HSE06//r²SCAN+rVV10 run on single Co adatom on 3%-biaxially-tensile-strained monolayer WS2 (remark: the same calculation in r2SCAN+rVV10 missed its lab check on barriers) finished: minimum activation energy for surface diffusion by hopping = 0.614 eV
r²SCAN+rVV10 run on single Al adatom on the Al_0.75Ag_0.25 surface alloy on Al(111) (alloyed in the top layer only) (remark: not checked against measurements; the added element's arrangement is assumed) finished: minimum activation energy for surface diffusion by hopping = 0.239 eV, Ea for exchange with a surface atom = 0.486 eV
r²SCAN+rVV10 run on isolated W adatom on Cu(100) whose top layer contains Ti at a fraction of 1/4 (remark: not checked against measurements; the adatom is metastable, as it's lower once it enters or rearranges the surface; it may sink or react before it hops; the added element's arrangement is assumed) finished: minimum activation energy for surface diffusion by hopping = 0.612 eV
RPBE run on single Al atom adsorbed on Rh(111) (remark: the same calculation in r2SCAN+rVV10 missed its lab check on barriers) finished: minimum activation energy for surface diffusion by hopping = 0.188 eV